Simulation summary

- Ca3Zn8In3 in C2/m, Va_{In}^× center (12-fold site), 28-atom supercell, referenced to the pure elements: r2SCAN meta-GGA (remark: doubtful) formation energy E_f 1.40 eV
- Mg6CdZnO8 in Cmmm, Va_{O}^× center (next to 2 Cd, 2 Mg and 2 Zn), 32-atom supercell, referenced to the pure elements: r2SCAN meta-GGA formation energy E_f 4.25 eV
- Co5B2Si in Fmmm, neutral B-on-Co antisite (4-fold site), 32-atom cell, from the pure elements: r2SCAN meta-GGA formation energy E_f 1.40 eV
- Hf4SnS7Se3 in P3m1, Va_{Hf}^× center (site 3 of 4), 45-atom supercell, referenced to the pure elements: rVV10 formation energy E_f 7.05 eV
- HfCuZn in P-6m2, Cu_{Hf}^× center, 36-atom supercell, referenced to the pure elements: DFT (PBEsol) formation energy E_f 1.23 eV
- Co13Ni3 in Amm2, Va_{Co}^× center (site 4 of 7), Ni-rich environment, 32 atoms per supercell: r2SCAN+rVV10 (remark: doubtful: it includes the strain energy of another functional's geometry) formation energy E_f 1.89 eV
- PtAu2 in I4/mmm, Pt_{Au}^× center, Pt-rich environment, 27 atoms per supercell: DFT (PBEsol) formation energy E_f 0.16 eV
- cubic spinel copper chromite, H_{i}^× center, 28-atom supercell, referenced to the pure elements: DFT-LDA (remark: doubtful: it includes the strain energy of another functional's geometry) formation energy E_f -0.18 eV
- V5Pd7 in C2/m, neutral B interstitial, 36-atom cell, V-rich: r2SCAN meta-GGA (remark: doubtful) formation energy E_f -0.58 eV
- CdIn2S2Se2 in C2, Va_{In}^× center (site 1 of 2), 35-atom supercell, referenced to the pure elements: SevenNet-0 (machine-learned potential) formation energy E_f 3.86 eV
- CaIr4Zn8 in I4/mmm, neutral Ca-on-Ir antisite, 26-atom cell, from the pure elements: r2SCAN meta-GGA formation energy E_f 1.96 eV
- Cu4Zn8Sn in C2/m, Va_{Zn}^× center (14-fold site), 26-atom supercell, referenced to the pure elements: r2SCAN+D3(BJ) formation energy E_f 0.53 eV
- Sr2Au3Sn4Ge in P-4m2, Au_{i}^× center, 30-atom supercell, referenced to the pure elements: SevenNet-0 (machine-learned potential) formation energy E_f 0.09 eV
- BaSrSiO4 in P21/m, neutral Ba vacancy, 28-atom cell, from the pure elements: HSE06 hybrid DFT (remark: doubtful: it includes the strain energy of another functional's geometry) formation energy E_f 10.03 eV
- Ti9VSi6 in P312, neutral V interstitial, 32-atom cell, from the pure elements: BLYP (remark: doubtful: it includes the strain energy of another functional's geometry) formation energy E_f 3.08 eV
- ordered ZrI0.5Br2.5 in Amm2, I_{Br}^× center (site 2 of 3), 32-atom supercell, referenced to the pure elements: r2SCAN+D3(BJ)+SOC (remark: doubtful: it includes the strain energy of another functional's geometry) formation energy E_f 0.62 eV
- TaNbMoAl9 in Fmm2, H_{i}^× center, 36-atom supercell, referenced to the pure elements: r2SCAN meta-GGA formation energy E_f 1.15 eV
- Co6Ga5Ge in Cmmm, Va_{Co}^× center (next to 6 Co, 7 Ga and 1 Ge), 36-atom supercell, referenced to the pure elements: SevenNet-l3i5 (machine-learned potential) formation energy E_f 0.25 eV
- calcium squarate in I41/amd, Va_{C}^× center (3-fold site), 36-atom supercell, referenced to the pure elements: HSE06 hybrid DFT formation energy E_f 1.46 eV
- Sr2Au3Al4Sb in P-4m2, neutral Au vacancy (4-fold site), 30-atom cell, from the pure elements: HSE06 hybrid DFT (remark: doubtful: it includes the strain energy of another functional's geometry) formation energy E_f 0.78 eV
- Pt3AuAs8 in R-3, Va_{As}^× center (next to 1 As, 1 Au and 2 Pt), 24-atom supercell, referenced to the pure elements: DFT (PBEsol) formation energy E_f 1.97 eV
- KCu3Se2 in C2/m, neutral K interstitial, 36-atom cell, from the pure elements: r2SCAN meta-GGA formation energy E_f 1.70 eV
- Mg6CrMnO8 in P4/mmm, neutral O interstitial, 32-atom cell, from the pure elements: r2SCAN+rVV10 (remark: doubtful: it includes the strain energy of another functional's geometry) formation energy E_f 0.66 eV
- Ba2LaTaO6 in R-3, La_{Ba}^× center, 30-atom supercell, referenced to the pure elements: AM05 formation energy E_f 0.88 eV